First-principles data

SevenNet-0+D3(BJ) (machine-learned potential) gives TiSnPtS6 (space group R3, rhombohedral) (remark: doubtful: it relaxed to a cell whose proportions differ from the given one's by over 8%) an elastic stiffness c44 of 4.38 GPa and a ν_VRH of 0.363.
MACE-MPA-0 (machine-learned potential) predicts that TaVW4 (space group P4/mmm) has an elastic stiffness c44 of 83.19 GPa, a ν_VRH of 0.349, a polycrystalline P-wave velocity of 5.274 km/s, a transverse sound velocity vt of the polycrystalline aggregate of 2.539 km/s and a Debye temperature (elastic) of 337.0 K.
PET-OMat-S (machine-learned potential) gives CoNi2 (space group P-3m1, trigonal) an elastic stiffness c44 of 83.12 GPa, a ν_VRH of 0.284, a polycrystalline P-wave velocity of 5.992 km/s, a transverse sound velocity vt of the polycrystalline aggregate of 3.291 km/s and a Debye temperature (elastic) of 494.4 K.
EAM (force field) predicts that Au7Ag6 (space group R-3m, rhombohedral) has an elastic stiffness c44 of 12.73 GPa, a ν_VRH of 0.413, a polycrystalline P-wave velocity of 3.261 km/s, a transverse sound velocity vt of the polycrystalline aggregate of 1.258 km/s and a Debye temperature (elastic) of 162.6 K.